Task: estimate the MS0 result for a neutral gold vacancy defect (Vac$_\text{Au}$) (site 2 of 3) in Sr$_{2}$Au$_{4}$CuSi$_{3}$ in P-4m2 (30-atom cell, from the pure elements) (remark: doubtful: it includes the strain energy of another functional's geometry).
Answer: formation energy E$_{f}$ 1.4 eV

Q: What does r2SCAN give for Fe$_{6}$GaGe in P4/mmm?
A: The magnetic moment is 1.7 μB/atom.